1. reaction AlH3(N(CH3)3)* → AlH2(N(CH3)3)* + H* on Ir(111) precovered with 1.9 hfac per nm², 1.61 nm² cell, hfac: hexafluoroacetylacetonate: optB88-vdW//rev-vdW-DF2 (remark: the same calculation in rev-vdW-DF2 missed its lab check on clean surfaces' barriers; it may split as it lands) activation barrier from the adsorbed reactant 0.18 eV
2. MgAl2O4 spinel, Mg-site Bi (BiMg): hybrid DFT (HSE06) (remark: the carriers may be the host's own; a charge may not be stable) highest stable charge 3 e
3. reaction CO* → C* + O* on Mo(110) precovered with 2.3 acac per nm², 1.75 nm² cell, acac: acetylacetonate: harmonic transition-state theory on r²SCAN+rVV10//rev-vdW-DF2 (remark: the same calculation in rev-vdW-DF2 missed its lab check on clean surfaces' barriers; the layer has a lower arrangement that the search missed; any barrier to entering the layer is left out) log10 of the reaction probability per collision from the gas (300 °C, if the layer doesn't block it) 0.0
4. non-crystalline In–Ga–Zn oxide with [In]:[Ga]:[Zn] = 5:1:3, O atom (bonded to 2 In and 1 Ga; 3.18 Å from the defect) at an O vacancy with one H 2.5 Å away (charge -1; as H on metal; the missing O was bonded to 3 In and 1 Zn; the metals nearest to the vacant site are In at 1.6 Å, In at 1.8 Å, Zn at 2.7 Å, In at 2.7 Å and In at 3.3 Å): LAK on r²SCAN geometries (remark: such values missed their lab check; a learned potential made the glass; metals trap two of the electrons, and in HSE06 such forms are almost never as stable as charge +1) quadrupole coupling C_Q of ¹⁷O 3.35 MHz
5. monoclinic HfO2 (P21/c), Sc on Hf's site next to a vacancy of O, charge +2, spin 1/2, on the O site with 3 Hf at a mean 2.08 Å, about C1 symmetry, nucleus: Hf with 6 O at 2.02 to 2.22 Å, 3.61 Å from the atom with the most spin: hybrid DFT (HSE06) net spin on the atom (in its Voronoi cell) -0.001 electrons, net d spin on the atom (in its PAW sphere) -0.001 electrons
6. interstitial oxygen near the SiO2/Si(111) heterointerface, 2.9 Å into amorphous SiO2 from interface 1, bonded to 1 O + 1 Si at charge 0 and to 2 Si at charge -2: hybrid DFT (HSE06) (remark: one site in one model) net spin moment (charge state -2) 0.00 μB, length of the O atom's shortest bond, to Si (charge state -2) 1.585 Å, intrinsic atomic orbital (IAO) charge of the O atom (charge state -2) -0.95 e
7. one monolayer of Si2SSe in the SnS structure type, oriented with Si,S above and Si,Se below, displacement oriented along the diagonal, cell and atoms relaxed: r²SCAN+rVV10 (remark: not checked against measurements; the gap closes away from the polar form, so it's sensitive to the k-mesh; the gap closes, so it's sensitive to the k-mesh) energy relative to the polar form 285.02 meV per 4-atom cell
8. α-cristobalite SiO2(101) surface with 4.9 single silanol groups/nm², reaction O-Sn(OMe)3* + NH3 → O-Sn(NH2)(OMe)2* + MeOH (co-reactant's ligand exchange; following O-H* + Sn(OMe)4 → O-Sn(OMe)3* + MeOH; the grafted Sn is bonded to one O and one OH of the surface), lateral cell size 1.63 nm²: RPBE//r²SCAN+rVV10 (remark: not checked against measurements) adsorption energy before reaction (negative if bound) -0.55 eV, reaction energy (from the separated reactants to the separated products) 0.10 eV, reaction energy (from the separated reactants to the separated products, at the best site found) -0.12 eV, reaction energy (from the separated reactants to the adsorbed products, before desorption) -0.13 eV, desorption energy of the gaseous product 0.23 eV
9. amorphous indium-gallium oxide (1:5 In:Ga), O atom (bonded to 3 Ga at 1.85 to 1.87 Å) (the higher in coupling of 2 such), pristine structure from quench run 3: HSE06 on r²SCAN geometries (remark: such values missed their lab check; a learned potential made the glass) quadrupole coupling C_Q of ¹⁷O 7.18 MHz
10. PbTe (Fm-3m), cleavage on the (111) plane, cut between atomic planes 1.89 Å apart, with Te outermost on one side and Pb on the other: DFT (r2SCAN) traction (at a rigid opening of 0.15 Å) 3.16 GPa, traction (at a rigid opening of 0.3 Å) 5.65 GPa, traction (at a rigid opening of 0.45 Å) 7.54 GPa, traction (at a rigid opening of 0.6 Å) 8.83 GPa, traction (at a rigid opening of 0.8 Å) 9.77 GPa, traction (at a rigid opening of 0.97 Å) 9.99 GPa
11. the reaction Al(CH3)2Cl* → Al(CH3)Cl* + CH3* on Al-terminated RuAl(100) precovered with 2.5 (EtCp) per nm², 1.61 nm² cell: optB88-vdW//rev-vdW-DF2 (remark: the same calculation in rev-vdW-DF2 missed its lab check on clean surfaces' barriers; the barrier may be too high, as the path starts above the reactants' lowest state; the saddle has no imaginary mode on a rigid slab; the layer rearranges into a higher form than its reference, and a lower one may exist; the search may have missed a lower arrangement of the layer) activation barrier from the adsorbed reactant 0.85 eV, energy of the transition state relative to the gas-phase reactant -0.05 eV
12. w-AlN, Al-site Na (NaAl), total magnetic moment 2 μB for q = 0 and 1 μB for q = -1, metastable configuration at q = -1: DD-r²SCAN (remark: such values missed their lab check) emission width at 0 K (electron capture at charge 0) 0.55 eV, emission width at 0 K (hole capture at charge -1) 0.50 eV
13. cubic Cd1 Se1 (F-43m, No. 216), under (111)[1-10] shear, all other stress components relaxed: RPBE (remark: the same calculation in r2SCAN missed its lab check) ideal shear strength (first peak of the true stress) 2.51 GPa
14. hexagonal C2 Si1 Ti3 (P6_3/mmc, No. 194), Bi diffusion via vacancies, substitutional on the Si site, paired with V_Si: optB86b-vdW on r²SCAN geometries (remark: not checked against measurements; activation energies built on it missed their lab check) migration barrier (within the (001) plane) 0.80 eV, top of the highest hop in which the guest moves (above the lowest guest-vacancy pair) 0.80 eV
15. non-crystalline In–Ga–Zn oxide with [In]:[Ga]:[Zn] = 1:4:1, O atom (bonded to 1 In, 2 Ga and 1 Zn; 3.38 Å from the defect) at interstitial H (charge +1; as a hydroxyl; nearest metals Zn at 2.4 Å, Ga at 2.5 Å, Ga at 2.5 Å, In at 2.7 Å and In at 2.8 Å): HSE06 on r²SCAN geometries (remark: such values missed their lab check; a learned potential made the glass) quadrupole coupling C_Q of ¹⁷O 3.51 MHz
16. sphalerite (ZnS), Ag-Al pair (AgZn–AlZn), charge 0, atom: Al with 4 S at 2.23 to 2.28 Å, part of the defect: PBEsol ΔSCF on r²SCAN geometries (remark: such values missed their lab check, which had only other elements) core-level Al 2p binding-energy shift (relative to Al on Zn's site at charge +1) -0.47 eV